Computed values

* Cr2TiNbHf2N6 [C2]: WC (remark: doubtful: it includes the strain energy of another functional's geometry) formation energy referenced to the Imm2 phases of CrTiHfN3 and CrNbHfN3 0.497 meV per atom